Computed values

With EV93, we obtain for CaSO4 (#141) a theoretical Eg (direct) of 6.622 eV.

With HSE06, we obtain for 4H-ZnS (under an applied pressure of 2.5 GPa) a theoretical Eg (direct) of 3.434 eV. Experiment gives ZnS (4H, P63mc) at ambient pressure a band gap of 3.85 eV.